Calculated properties

* amorphous SiO₂ surface bearing 4.1 OH groups per nm², triisobutylaluminium adsorbed, 1.45 nm² cell: transition-state theory on optB88-vdW//r²SCAN+rVV10 (remark: not checked against measurements; one patch of a glass that a learned potential made; the slab has a lower form) Arrhenius activation energy of molecular desorption (250 °C) 1.58 eV, log10 of the rate constant of molecular desorption in s⁻¹ (150 °C) 0.6, log10 of the rate constant of molecular desorption in s⁻¹ (250 °C) 4.2, log10 of the rate constant of molecular desorption in s⁻¹ (350 °C) 6.7, log10 of the rate constant of molecular desorption in s⁻¹ (450 °C) 8.4
* amorphous Si₃N₄ surface with 4.3 NH₂ nm⁻² and 4.3 NH nm⁻², tetrakis(dimethylamido)hafnium adsorbed on a full inhibitor layer of benzotriazole (bound by benzotriazole + NH2* → C6H4N3* + NH3; 3.4 per nm²), less one molecule per cell,, 1.16 nm² cell: transition-state theory on r²SCAN+rVV10 (remark: not checked against measurements; one patch of a glass that a learned potential made; the slab has a lower form; with estimated vibrations) Arrhenius activation energy of molecular desorption (250 °C) 0.94 eV, log10 of the prefactor of molecular desorption in s⁻¹ (250 °C) 19.1, log10 of the rate constant of molecular desorption in s⁻¹ (150 °C) 7.9, log10 of the rate constant of molecular desorption in s⁻¹ (250 °C) 10.1, log10 of the rate constant of molecular desorption in s⁻¹ (350 °C) 11.5
* amorphous HfO₂ surface bearing 6.7 OH groups per nm², (1,3-cyclohexadiene)(p-cymene)ruthenium adsorbed, 1.19 nm² cell: transition-state theory on optB88-vdW//r²SCAN+rVV10 (remark: not checked against measurements; one patch of a glass that a learned potential made) Arrhenius activation energy of molecular desorption (250 °C) 1.50 eV, log10 of the rate constant of molecular desorption in s⁻¹ (150 °C) 0.7, log10 of the rate constant of molecular desorption in s⁻¹ (250 °C) 4.2, log10 of the rate constant of molecular desorption in s⁻¹ (350 °C) 6.5, log10 of the rate constant of molecular desorption in s⁻¹ (450 °C) 8.1
* W (110), bare, MoF6 adsorbed on a full inhibitor layer of trimethoxy(propyl)silane (bound by Si(nPr)(OMe)3 → SiC5H13O2* + CH2O* + ½ H2; 2.0 per nm²), 1.48 nm² cell: transition-state theory on optB88-vdW//r²SCAN+rVV10 (remark: not checked against measurements; the adsorbed precursor is ionized, so this holds only at about one per cell; with estimated vibrations) Arrhenius activation energy of molecular desorption (400 °C) 2.07 eV, log10 of the rate constant of molecular desorption in s⁻¹ (250 °C) -4.6, log10 of the rate constant of molecular desorption in s⁻¹ (400 °C) -0.2, log10 of the rate constant of molecular desorption in s⁻¹ (550 °C) 2.6
* Ru (0001), bare, tricarbonyl(trimethylenemethane)ruthenium adsorbed on a full inhibitor layer of pentanenitrile (bound by BuCN → C5H8N* + ½ H2; 2.5 per nm²), less one molecule per cell,, 1.57 nm² cell: transition-state theory on optB88-vdW//r²SCAN+rVV10 (remark: not checked against measurements; with estimated vibrations) Arrhenius activation energy of molecular desorption (250 °C) 2.84 eV, log10 of the rate constant of molecular desorption in s⁻¹ (150 °C) -15.6, log10 of the rate constant of molecular desorption in s⁻¹ (250 °C) -9.1, log10 of the rate constant of molecular desorption in s⁻¹ (350 °C) -4.8
* amorphous Al₂O₃ surface bearing 7.2 OH groups per nm², tricarbonyl(trimethylenemethane)ruthenium adsorbed on a full inhibitor layer of (dimethylamino)trimethylsilane (bound by SiMe3(NMe2) + H* → SiC3H9* + C2H7N; 2.7 per nm²), less one molecule per cell,, 1.11 nm² cell: transition-state theory on optB88-vdW//r²SCAN+rVV10 (remark: not checked against measurements; one patch of a glass that a learned potential made; the slab has a lower form; with estimated vibrations) Arrhenius activation energy of molecular desorption (250 °C) 0.84 eV, log10 of the rate constant of molecular desorption in s⁻¹ (150 °C) 7.5, log10 of the rate constant of molecular desorption in s⁻¹ (250 °C) 9.5, log10 of the rate constant of molecular desorption in s⁻¹ (350 °C) 10.7
* bare Mo(110), p-toluidine adsorbed, 1.12 nm² cell: transition-state theory on r²SCAN+rVV10 Arrhenius activation energy of molecular desorption (250 °C) 3.57 eV, log10 of the prefactor of molecular desorption in s⁻¹ (250 °C) 20.1, log10 of the rate constant of molecular desorption in s⁻¹ (150 °C) -22.5, log10 of the rate constant of molecular desorption in s⁻¹ (250 °C) -14.3, log10 of the rate constant of molecular desorption in s⁻¹ (350 °C) -8.8, log10 of the rate constant of molecular desorption in s⁻¹ (450 °C) -4.9